Computed values

formula & case & functional & remark & result \\
\hline
Pa-3 CuS2(100) on Pnma Sr2Sn(001) & - & r2SCAN+rVV10 & this method failed a lab check: work of separation & ideal work of separation (W_sep) 1.71 J m⁻² \\
crystalline PdTa gate on amorphous HfO2, with 7 O/nm² at the interface & - & r2SCAN meta-GGA & a learned potential made the glass; this method failed its lab check & EWF 4.468 eV \\
LaBO3 (100)/AsS2 (100) heterojunction & - & r2SCAN+rVV10 with HSE06 band edges & - & valence band offset Ev(LaBO3) − Ev(AsS2) -2.08 eV; conduction band offset Ec(LaBO3) − Ec(AsS2) 2.61 eV \\
Al_Ge substitutional impurity at the NiGe(001)∥Ge(001) interface & 1.03×10¹⁴ per cm² & HSE06 hybrid DFT & the contact is strongly strained; this method puts another site lower; an idealized interface; the same calculation in r2SCAN failed its lab check & energy of segregation from the germanium interior to the interface -0.93 eV; interface segregation energy with respect to a bulk-like site in NiGe -0.03 eV; partition energy in NiGe relative to Ge -0.90 eV \\